Calculated properties

MoI4 on O/Mo(110) at an O precoverage of 10.7 atoms/nm² (surface cell area 1.12 nm²) was studied in rev-vdW-DF2 (remark: the layer rearranges into a higher form than its reference, and a lower one may exist; it may split as it lands; the layer has a lower arrangement that the search missed), where its shortest Mo-Mo bond length at the adsorbate/surface interface equals 2.63 Å, its minimum adsorbate–surface I–Mo distance equals 2.90 Å and its maximum Mo–I bond distance in the adsorbate equals 2.83 Å.